Computed values

Hf6Co23 [Fm-3m]; r2SCAN meta-GGA; formation energy: -0.21 eV atom⁻¹
Cu8Ga [I4/mmm], (301) surface; r2SCAN meta-GGA; surface energy γ: 1.44 J m-2
intermetallic V3Rh5 [Amm2]; OFR2; atomic volume: 13.3 A^3/atom
Ag4Hg3Sn2Se9 [P1]; HSE06 hybrid DFT; calculated E_gap: 1.00 eV
intermetallic MgCu4In [F-43m]; the RPA on formation and cohesion (on r²SCAN's orbitals) (remark: from fcc In); formation energy E_f at the RPA level: -0.128 eV atom⁻¹
BaNaBO3 [C2/m]; AFQMC on cohesion (against r²SCAN+rVV10); cohesive energy correction ΔE_coh from AFQMC: -0.18 eV atom⁻¹
sodium cerium selenide NaCeSe2 [R-3m]; r²SCAN+rVV10; atomic volume: 27.4 A^3/atom
cesium calcium phosphate [P21/m]; r2SCAN meta-GGA; net magnetization: 0.00 μ_B/atom
zirconium iron antimonide Zr6FeSb2 [P-62m]; r2SCAN meta-GGA; net magnetization: 0.00 μ_B/atom
NdRuCl [P-3m1]; vdW-DF-cx; formation energy: -1.12 eV atom⁻¹
In2LiAsS2 [I-4m2]; HSE06 hybrid DFT; calculated Eg^dir: 1.58 eV
half-Heusler zirconium nickel tin; r2SCAN meta-GGA; formation energy: -0.75 eV atom⁻¹